Simulation summary

crystal, space group, case, method, result
rhombohedral GeAs2Te4, R-3m, -, r2SCAN, calculated Kane energy at the minimum direct band gap 5.62 eV; calculated blueshift of the optical absorption onset from the electronic band gap 0.18 eV
rhombohedral LiMgN, R-3m, -, r²SCAN+rVV10, calculated Kane energy at the minimum direct band gap 1.70 eV
rhombohedral LiScSe2, R-3m, -, r²SCAN+rVV10, calculated Kane energy at the minimum direct band gap 2.13 eV
orthorhombic Rb2Pd3S4, Fmmm, -, r²SCAN+rVV10, calculated Kane energy at the minimum direct band gap 0.33 eV
hexagonal CsTaS3, P6_3mc, -, r²SCAN+rVV10, calculated Kane energy at the minimum direct band gap 0.00 eV
rhombohedral Ge2Sb2Te5, R-3m, -, r²SCAN+D4, calculated Kane energy at the minimum direct band gap 5.88 eV; calculated blueshift of the optical absorption onset from the electronic band gap 0.12 eV
rhombohedral ZrBrCl, R3m, -, r²SCAN+rVV10, calculated Kane energy at the minimum direct band gap 1.53 eV
monoclinic GaAl2AsSe3, Cm, -, r²SCAN+rVV10, calculated Kane energy at the minimum direct band gap 0.04 eV
trigonal AlGeO3, P-31m, -, r²SCAN+rVV10, calculated Kane energy at the minimum direct band gap 3.67 eV
orthorhombic RbKP3, Fmmm, -, r²SCAN+rVV10, calculated Kane energy at the minimum direct band gap 0.03 eV
BaSbS2I, Cmcm, -, r2SCAN, calculated Kane energy at the minimum direct band gap 0.00 eV
monoclinic Li4(I2)(TeO3)2, P2_1/c, -, r²SCAN+rVV10, calculated Kane energy at the minimum direct band gap 0.13 eV
hexagonal YAlO3, P63/mmc, -, r2SCAN, calculated Kane energy at the minimum direct band gap 1.49 eV
CaSnSiS4, Pnma, "gap: HSE06, wavelength: 589, thickness: 500", r2SCAN, calculated Kane energy at the minimum direct band gap 0.08 eV
monoclinic Cs5Hg6Sn5F29, P2/m, -, r2SCAN, calculated Kane energy at the minimum direct band gap 2.61 eV
CsTaMoO6, Ima2, -, r2SCAN, calculated Kane energy at the minimum direct band gap 0.01 eV